DFT results

Calculations on Sn2S3Se (space group P3m1) (+3% biaxial strain in the (0001) plane) with r²SCAN+D3(BJ) yield an electron effective mass of 0.40 mₑ.
Calculations on Ge$_5$Si$_2$ (space group R3m) (at 4.5 GPa) with LAK yield an electron effective mass of 0.28 mₑ.
Calculations on tantalum tin oxide (Ta$_2$SnO$_6$) (space group C2/c) (-1.5% biaxial strain in the (010) plane) with HSE06 hybrid DFT yield an electron effective mass of 1.55 mₑ.
With r2SCAN meta-GGA, we obtain for As$_2$SnTeSe$_4$ (space group P1) (remark: doubtful) an electron effective mass of 0.85 mₑ.
Calculations on Ba2SrSn2O7 (space group I4/mmm) (at 10 GPa) with r2SCAN meta-GGA yield an electron effective mass of 0.39 mₑ.
Calculations on C$_{15}$H$_{10}$O$_2$ (space group P$\bar{1}$) (at 3 GPa) with rVV10 yield an electron effective mass of 1.37 mₑ.
Calculations on ScSbSe$_3$ (space group P2$_1$/m) (+1.6% biaxial strain in the (001) plane) with LAK yield an electron effective mass of 0.75 mₑ.
With HSE06 hybrid DFT, we obtain for cubic Hf3N4 (space group I-43d) (+1.2% uniaxial strain along [111]) an electron effective mass of 0.38 mₑ.
With rev-vdW-DF2, we obtain for 3R-tungsten disulphide (space group R3m) (+3% shear strain between [1-100] and [11-20]) (remark: doubtful) an electron effective mass of 0.56 mₑ.
Calculations on C$_2$N$_2$Se (space group Pbca) (on the lattice of C2N2S) with rVV10 yield an electron effective mass of 1.27 mₑ.
Calculations on InGa$_7$Se$_5$S$_3$ (space group P3m1) (-1.5% biaxial strain in the (0001) plane) with rev-vdW-DF2 yield an electron effective mass of 0.15 mₑ.
With HSE06 hybrid DFT, we obtain for Ba₂HFBr₂ (space group P4̄m2) an electron effective mass of 0.52 mₑ.
Calculations on Ag2ZnSc2S5 (space group Cm) with r2SCAN meta-GGA (remark: doubtful) yield an electron effective mass of 2.59 mₑ.
With r2SCAN meta-GGA, we obtain for K$_4$Au$_2$PBi (space group Amm2) (-1% uniaxial strain along [100]) an electron effective mass of 0.37 mₑ.
Calculations on zinc-blende aluminium nitride (at 3 GPa) with LAK yield an electron effective mass of 0.39 mₑ.
Calculations on LuCr2AlO6 (space group R3) with HSEsol yield an electron effective mass of 1.63 mₑ.
With DFT (PBEsol), we obtain for zinc titanium tin oxide (Zn$_2$Ti$_2$SnO$_8$) (space group C2/m) an electron effective mass of 0.88 mₑ.
Calculations on rubidium niobium sulfide (Rb$_3$Nb$_2$S$_{11}$) (space group C2/c) (on the lattice of K3Nb2S11) with DFT-LDA (remark: doubtful: the differences between the cells may be largely numerical noise or rounding) yield an electron effective mass of 4.37 mₑ.
Calculations on C10H8I2N2Pt (space group C2/c) (at 2 GPa) with optB88-vdW (remark: doubtful) yield an electron effective mass of 2.49 mₑ.
Calculations on indium gallium aluminum phosphide (InGa$_4$AlP$_6$) (space group Pmm2) (+2% uniaxial strain along [001]) with HSE06 hybrid DFT yield an electron effective mass of 0.39 mₑ.
Calculations on BaSe2Mo2O11 (space group Cmc21) with DFT (PBEsol) yield an electron effective mass of 2.05 mₑ.
With AM05, we obtain for Mn4Si7 (space group P-4c2) (remark: doubtful) an electron effective mass of 4.92 mₑ.
With r²SCAN+D4, we obtain for C8H8N18O8 (space group P-1) (-1% biaxial strain in the (001) plane) (remark: doubtful) an electron effective mass of 8.87 mₑ.
Calculations on C$_{18}$H$_{16}$Cl$_2$N$_4$Pd (space group P$\bar{1}$) (at 2 GPa) with r2SCAN meta-GGA (remark: doubtful) yield an electron effective mass of 9.14 mₑ.
Calculations on rubidium silver bromide (Rb$_2$AgBr$_7$) (space group I4/mmm) with DFT (PBEsol) yield an electron effective mass of 0.13 mₑ.
Calculations on ordered Sn$_{0.75}$Ge$_{0.25}$O$_2$ (space group Pmmm) (+1% biaxial strain in the (010) plane, other dimensions held) with mBJ yield an electron effective mass of 0.25 mₑ.
With HSE06 hybrid DFT, we obtain for cesium tetrafluoromanganate(II) (space group I4/mmm) (remark: not the ground state) an electron effective mass of 0.44 mₑ.
With r2SCAN meta-GGA, we obtain for PbGe$_3$O$_8$ (space group C2/m) (+1.6% uniaxial strain along [010]) an electron effective mass of 0.18 mₑ.
With HSE06+D3(BJ), we obtain for CH$_8$N$_4$O$_4$Te (space group P$\bar{1}$) an electron effective mass of 0.96 mₑ.
With r²SCAN-L, we obtain for cadmium indium tantalum oxide (Cd$_2$InTaO$_6$) (space group R3) an electron effective mass of 0.31 mₑ.
Calculations on rubidium lanthanum indium oxide (Rb$_2$LaInO$_4$) (space group P2/m) (on the lattice of Rb2LaYO4) with r2SCAN meta-GGA yield an electron effective mass of 0.34 mₑ.
With r2SCAN meta-GGA, we obtain for rubidium potassium sodium antimonide (Rb$_4$KNaSb$_2$) (space group P$\bar{6}$m2) an electron effective mass of 0.15 mₑ.